When the (11-20) BaSrPtZn surface (R3m) (8.9 Å thick layer) is calculated with HSE06, the calculated band gap is 0.00 eV.

We ran r2SCAN on Ga₂Mg₃Bi₃ (Fmmm) (remark: doubtful) and found that its density of states within about 0.4 eV of the Fermi level is 0.358 states/eV per atom.

We ran HSE03 on a S atom occupying a Se lattice site (S_{Se}) (site 1 of 3) in a sheet of ordered WSe₁.₅Te₀.₅ (S doping level: 5.56%) (remark: doubtful: the result may owe much to the strain of another method's geometry) and found that its calculated gap between filled and empty levels is 0.279 eV.

When RhGe₄ (P3₁21) is calculated with PET-OMat-S (machine-learned potential), the volume is 18.0 Å³/atom.